DFT results

Task: estimate the r2SCAN result for NaBC7 (space group P2/m).
Answer: mass per unit volume 2.07 g/cc, decomposition energy ΔEd (compound minus competing phases) 19 meV atom⁻¹, atomization energy per atom 6.82 eV atom⁻¹ and DOS(EF) 0.01 per eV per atom

Task: estimate the r2SCAN result for Fe4NiSb4 (space group I4/m, No. 87).
Answer: mass per unit volume 7.56 g/cc, decomposition energy ΔEd (compound minus competing phases) 129 meV atom⁻¹, atomization energy per atom 3.66 eV atom⁻¹ and DOS(EF) 0.44 per eV per atom

Task: estimate the r2SCAN result for RbPt2Zn3 (space group Cmcm).
Answer: mass per unit volume 8.98 g/cc, decomposition energy ΔEd (compound minus competing phases) -2 meV atom⁻¹, atomization energy per atom 3.23 eV atom⁻¹ and DOS(EF) 0.24 per eV per atom

Task: estimate the r2SCAN+U+rVV10 result for CuCrO4 (space group P-1, No. 2).
Answer: mass per unit volume 4.04 g/cc and decomposition energy ΔEd (compound minus competing phases) 19 meV atom⁻¹

Task: estimate the r2SCAN+rVV10 result for SnGeTe2 (space group P21/m).
Answer: mass per unit volume 6.10 g/cc, decomposition energy ΔEd (compound minus competing phases) 48 meV atom⁻¹ and atomization energy per atom 3.26 eV atom⁻¹

Q: What does r2SCAN+rVV10 give for LiGa5S8 (space group C2, No. 5)?
A: The mass per unit volume is 3.51 g/cc, the decomposition energy ΔEd (compound minus competing phases) is 2 meV atom⁻¹ and the atomization energy per atom is 3.88 eV atom⁻¹.

Q: What does r2SCAN give for Ca27Po2S25 (space group Immm, No. 71)?
A: The mass per unit volume is 2.96 g/cc, the decomposition energy ΔEd (compound minus competing phases) is 31 meV atom⁻¹ and the atomization energy per atom is 4.86 eV atom⁻¹.

Q: What does r2SCAN+rVV10 give for alpha-Hg (treated as non-magnetic)?
A: The mass per unit volume is 13.37 g/cc, the atomization energy per atom is 0.74 eV atom⁻¹ and the DOS(EF) is 0.293 per eV per atom.
As measured, Hg (solid, R-3m) has a density of 14.3 g/cm³ (233 K, solid) and a cohesive energy of 68 kJ/mol.

Task: estimate the r2SCAN+rVV10 result for La2O3 (space group R-3c).
Answer: mass per unit volume 6.22 g/cc, decomposition energy ΔEd (compound minus competing phases) 62 meV atom⁻¹ and atomization energy per atom 7.06 eV atom⁻¹
In the lab, La2O3 (P-3m1) shows a density of 6.58 g/cm³ and a cohesive energy of 7.0141 eV per atom (0 K).

Q: What does r2SCAN+U give for WSiO4 (space group Cmcm, No. 63)?
A: The mass per unit volume is 6.55 g/cc and the decomposition energy ΔEd (compound minus competing phases) is 130 meV atom⁻¹.

Q: What does r2SCAN give for Nd4SmTbTa2N8 (space group C2/m, No. 12)?
A: The mass per unit volume is 9.71 g/cc, the decomposition energy ΔEd (compound minus competing phases) is 52 meV atom⁻¹ and the DOS(EF) is 0.25 per eV per atom.

Q: What does r2SCAN give for Rb6K2Na3InAl4F24 (space group R3m)?
A: The mass per unit volume is 3.80 g/cc, the decomposition energy ΔEd (compound minus competing phases) is 22 meV atom⁻¹ and the atomization energy per atom is 4.56 eV atom⁻¹.

Task: estimate the r2SCAN result for LaScGe (space group I4/mmm).
Answer: mass per unit volume 5.45 g/cc, decomposition energy ΔEd (compound minus competing phases) -33 meV atom⁻¹ and DOS(EF) 0.51 per eV per atom

Task: estimate the r2SCAN+rVV10 result for ZnInAlO4 (space group P2/m, No. 10).
Answer: mass per unit volume 5.79 g/cc, decomposition energy ΔEd (compound minus competing phases) 46 meV atom⁻¹ and atomization energy per atom 5.13 eV atom⁻¹

Task: estimate the r2SCAN result for RbZr3CoP2S2 (space group R-3m, No. 166).
Answer: mass per unit volume 5.15 g/cc, decomposition energy ΔEd (compound minus competing phases) -5 meV atom⁻¹, atomization energy per atom 5.43 eV atom⁻¹ and DOS(EF) 0.20 per eV per atom

Q: What does r2SCAN give for Ag2HgGeSeS3 (space group Cm, No. 8)?
A: The mass per unit volume is 5.77 g/cc, the decomposition energy ΔEd (compound minus competing phases) is 12 meV atom⁻¹ and the atomization energy per atom is 2.95 eV atom⁻¹.